Simulation summary

crystal & symmetry & system & experimental value & functional & remark & result \\
\hline
Ti2V3Fe & R-3m, rhombohedral & - & - & PET-OMat-S (machine-learned potential) & - & volume per atom 14 Å³ per atom \\
Na3H2F & P-3m1, trigonal & - & - & TASK & - & electron effective mass m* 0.58 m₀ \\
TiNb2Si2C5 & P3m1, trigonal & - & - & AM05 & - & E_f 0.0 eV atom⁻¹ \\
La2FeAlO6 & I4/m & +1.5% biaxial strain in the (001) plane & - & DFT-PBEsol & not the ground state; without LO-TO splitting & maximum zone-center phonon frequency (no LO-TO splitting) 709 1/cm \\
Ta2PtTi3 & R-3m, rhombohedral & - & - & DFT-r2SCAN & - & density of states N(E) averaged over approximately E_F ± 0.2 eV 0.544 states/eV per atom \\
zinc-blende CdSe & F-43m, cubic & - & band gap = 1.7 eV (zincblende, 300 K) & AM05 & - & calculated direct band gap 0.528 eV \\
Nb2WRuC4 & P3m1, trigonal & - & - & r2SCAN-L & - & density of states N(E) averaged over approximately E_F ± 0.2 eV 0.443 states/eV per atom \\
TeSe2 & C2, monoclinic & - & - & r2SCAN+D3(BJ) & - & lattice parameter along the a axis 7.647 Å; unit cell dimension b 4.272 Å; unit-cell edge length c 5.329 Å; mass density 5.448 g/cm^3; average distance from each atom to its closest neighbor 2.481 Å; avg. distance from Te to its 2 NNs 2.601 Å \\
KNa3C4N4 & Pm & - & - & r2SCAN+D4 & - & Γ-point frequency of the computational cell's topmost phonon branch 2161 1/cm; mixing enthalpy with respect to Pnma KCN and Pnma NaCN 4.652 meV/atom \\
YSc3Al4Ge4 & Cm, monoclinic & - & - & DFT (LDA) & doubtful: it includes the strain energy of another functional's geometry & E_f -0.7 eV atom⁻¹ \\
K2RbTlI4 & P2/m, monoclinic & - & - & PET-OMat-S (machine-learned potential) & - & min. optical phonon freq. at Γ (imag. as negative) 23.97 1/cm \\
CaCdZn3Se5 & Imm2, orthorhombic & - & - & optPBE-vdW & - & directionally averaged hole effective mass (harmonic mean) 0.791 m₀ \\
VNb5N6 & R32, rhombohedral & - & - & SevenNet-l3i5 (machine-learned potential) & - & E_f -1.0 eV atom⁻¹ \\
VS2 & R-3m & +1.6% biaxial strain in the (0001) plane & - & HSE06+D3(BJ) & - & volume per atom 16 Å³ per atom \\
HfRh4Zn2Al & P4/mmm, tetragonal & - & - & DFT-PBEsol & - & bulk modulus K 206 GPa \\
BeZn3S2Se2 & Amm2, orthorhombic & - & - & DFT-r2SCAN & - & lattice parameter along the a axis 3.826 Å; unit cell dimension b 7.621 Å; unit-cell edge length c 10.82 Å; mass density 4.495 g/cm^3; average distance from each atom to its closest neighbor 2.277 Å; avg. distance from Se to its 4 NNs 2.387 Å \\